r2SCAN+rVV10 predicts that Y8Ge3PSe3 (R-3m) has a resistivity–mean free path product along the worst axis of 45.7 ×10⁻¹⁶ Ω m². r2SCAN gives CaLa2GaO (P4/mmm) a Ca 3d partial density of states at the Fermi level per eV per Ca atom of 0.41, a La 5d partial density of states at the Fermi level per eV per La atom of 0.78, a La 4f partial density of states at the Fermi level per eV per La atom of 0.085, a Ga 4s partial density of states at the Fermi level per eV per Ga atom of 0.002, a Ga 4p partial density of states at the Fermi level per eV per Ga atom of 0.084 and an O 2p partial density of states at the Fermi level per eV per O atom of 0.027. r2SCAN gives Pt5AuP (P4/mmm) a volume per atom of 15.6 Å3/atom. r2SCAN gives Sc6P2N (P21/c) an electron occupation of the 3d subshell per scandium atom of 1.8, an occupied Sc 3d band center relative to the Fermi level of -1.82 eV, an electron occupation of the 3p subshell per phosphorus atom of 4.1, an occupied P 3p band center relative to the Fermi level of -3.76 eV, an electron occupation of the 2p subshell per nitrogen atom of 4.2 and an occupied N 2p band center relative to the Fermi level of -4.20 eV. r2SCAN gives HfTi2Ni3PdAs4 (Pm) an electron occupation of the 5d subshell per hafnium atom of 3.2, an occupied Hf 5d band center relative to the Fermi level of -3.33 eV, an electron occupation of the 3d subshell per titanium atom of 3.0, an occupied Ti 3d band center relative to the Fermi level of -2.30 eV, an electron occupation of the 3d subshell per nickel atom of 8.9 and an occupied Ni 3d band center relative to the Fermi level of -2.26 eV. r2SCAN predicts that BiAmRu2O7 (Imma) has an enthalpy of formation of -1.70 eV/atom. r2SCAN gives Zr3Ni2 (P4/mbm) a lightness in the CIE L*a*b* color space of 81, a CIELAB red-green coordinate a* of -2, a CIELAB b* (+ yellow, − blue) of 8 and a C* value in CIELAB color space of 8. r2SCAN+rVV10 predicts that the 237Np Mössbauer resonance in RbNpTeSe (R3m) has a Np isomer shift relative to NpAl2 of 24 mm/s. r2SCAN+U predicts that Mn7F18 (P-1) has a bandgap pressure coefficient αP of -27.3 meV/GPa, a calculated dE_g/d ln V of 0.65 eV, a calculated aV (lowest direct gap) of 0.60 eV, a volume dependence of the magnetic moment, ∂ln m/∂ln V of 0.02 and an inverse volume compressibility of 23.9 GPa. r2SCAN predicts that CaAgZnIn (F-43m) has an optical dielectric constant (real part, 633 nm) of -24 and an imaginary part of the dielectric function at 633 nm of 16. r2SCAN gives CaRu2Al2B (P4/mmm) a Drude plasma frequency of 4.12 eV, a root-mean-square Fermi velocity of 5.48 ×10⁵ m/s, a ρ0 × λ of 16.2 ×10⁻¹⁶ Ω m², a ħω_p,min of 4.10 eV, a ħω_p (max) of 4.13 eV and a resistivity scaling figure of merit ρλ for the best axis of 16.0 ×10⁻¹⁶ Ω m². r2SCAN gives AlTa6C3S6 (C2/m) an enthalpy of formation of -1.03 eV/atom. r2SCAN+rVV10 gives C16H12N2O (P21) a zz component of the O electric-field-gradient tensor in its principal axis system of -16.6 ×10²¹ V/m², an EFG asymmetry (O) of 0.09, an absolute value of the nuclear quadrupole coupling constant of oxygen of 10.3 MHz and a highest nuclear quadrupole resonance frequency of oxygen of 3.08 MHz. r2SCAN gives Ca5Pd2 (C2/c) a Drude plasma frequency of 2.73 eV, a root-mean-square Fermi velocity of 3.81 ×10⁵ m/s, a ρ0 × λ of 27.1 ×10⁻¹⁶ Ω m², a ħω_p,min of 2.36 eV, a ħω_p (max) of 3.08 eV and a resistivity scaling figure of merit ρλ for the best axis of 22.6 ×10⁻¹⁶ Ω m². r2SCAN+rVV10 predicts that NbPd2Te3 (P21/m) has an optical dielectric constant (real part, 633 nm) of 11 and an imaginary part of the dielectric function at 633 nm of 14. r2SCAN gives Y2BiF11 (Ibam) an average QTAIM atomic volume of Y of 12.4 Å³, an average QTAIM atomic volume of Bi of 10.8 Å³ and an average QTAIM atomic volume of F of 14.9 Å³. r2SCAN gives La2IrAgAu (P4/nmm) a σ_abs/V for a small spherical nanoparticle in water at λ = 400–700 nm of 17 μm²/μm³ and a σ_abs/V for a small spherical nanoparticle in water at λ = 700–1350 nm of 5.7 μm²/μm³. r2SCAN gives SrMgZn2Ga (I4mm) an absolute value of the nuclear quadrupole coupling constant of magnesium of 1.47 MHz, a highest nuclear quadrupole resonance frequency of magnesium of 0.442 MHz, a zz component of the Zn electric-field-gradient tensor in its principal axis system of 3.32 ×10²¹ V/m², an EFG asymmetry (Zn) of 0.30, an absolute value of the nuclear quadrupole coupling constant of zinc of 9.78 MHz and a highest nuclear quadrupole resonance frequency of zinc of 2.88 MHz. r2SCAN gives Na3Sc3CrSe8 (R-3m) an average QTAIM atomic volume of Na of 9.5 Å³, an average QTAIM atomic volume of Sc of 10.6 Å³, an average QTAIM atomic volume of Cr of 11.0 Å³ and an average QTAIM atomic volume of Se of 35.2 Å³. HSE06 predicts that MnTa4Se8 (F-43m) has a calculated band gap of 0.79 eV. r2SCAN predicts that YbAgGa2 (Pnma) has an elastic modulus c11 of 120 GPa, an elastic modulus c12 of 54.5 GPa, an elastic modulus c13 of 47.0 GPa, an elastic modulus c22 of 128 GPa, an elastic modulus c23 of 50.8 GPa and an elastic modulus c33 of 129 GPa. r2SCAN+rVV10 predicts that In6Ga3Br14 (P3) has a calculated band gap of 0.46 eV. r2SCAN gives caesium monofluorophosphate (Cs2PO3F) (Pnma) a me* (DOS) of 0.46 mₑ, a Nc at room temperature of 7.7e+18 cm⁻³, an energy difference between the first and second conduction bands of 1.00 eV, an effective hole mass of 13 mₑ, a hole DOS effective mass of 11 mₑ and a valence-band effective DOS at room temperature of 8.9e+20 cm⁻³. r2SCAN gives ordered CaZn2Ga0.5Al1.5 (P-4m2) a reflectance (λ = 450 nm) of 53 %, a reflectance (λ = 550 nm) of 60 %, a reflectance (λ = 633 nm) of 55 % and a reflectance (λ = 650 nm) of 54 %. r2SCAN+rVV10 gives Tl2YPuS4 (P2/m) a largest sphere-integrated spin magnetic moment of 4.70 μ_B. r2SCAN predicts that Hf2Pt3Ag (P4mm) has an average interband ε₂ between 800 and 2500 nm of 14. r2SCAN gives Y2MnAgC (P4/mmm) a resistivity–mean free path product along the worst axis of 26.4 ×10⁻¹⁶ Ω m². r2SCAN predicts that LaNi6Cu6 (Immm) has a La 5d partial density of states at the Fermi level per eV per La atom of 0.28, a La 4f partial density of states at the Fermi level per eV per La atom of 0.048, a Ni 3d partial density of states at the Fermi level per eV per Ni atom of 0.82 and a Cu 3d partial density of states at the Fermi level per eV per Cu atom of 0.11. r2SCAN predicts that La2Ir2Al3 (C2/m) has an electron occupation of the 3p subshell per aluminum atom of 2.1 and an occupied Al 3p band center relative to the Fermi level of -3.17 eV. r2SCAN predicts that Nb2Ru5ZnB2 (P4/mbm) has a calculated band gap of 0.00 eV. r2SCAN+rVV10 predicts that Hg3Se2Cl2 (I213) has a me* (DOS) of 0.31 mₑ, a Nc at room temperature of 4.3e+18 cm⁻³, an energy difference between the first and second conduction bands of 0.59 eV, an effective hole mass of 2.0 mₑ, a hole DOS effective mass of 8.5 mₑ and a valence-band effective DOS at room temperature of 6.2e+20 cm⁻³. r2SCAN predicts that Zr3InC (Cmcm) has an optical dielectric constant (real part, 633 nm) of 4.8 and an imaginary part of the dielectric function at 633 nm of 17.